Crystal & Space group & Case & Functional & Result \\
\hline
Au$_{2}$PSe & R-3m & - & HSE06 & V/N 18.5 Å3/atom \\
ZrTi$_{2}$MoZn$_{2}$ & Cmmm & uniaxial [001] strain of +3% & HSE12s & D(E) averaged from about 0.2 eV below to about 0.2 eV above E$_{F}$ 0.771 states/eV per atom; strain-induced change in total energy 4.446 meV/atom; uniaxial stress (tension positive) 2.394 GPa \\
InAl$_{4}$NAs$_{4}$ & Imm2 & using the GaAl$_{4}$NAs$_{4}$ cell parameters & mBEEF & calculated direct band gap 0.883 eV \\
BaScIrO$_{6}$ & P312 & - & MACE-MPA-0 (machine-learned potential) & lowest optical-branch frequency at the BZ center (negative for an imaginary mode) 72.90 cm-1 \\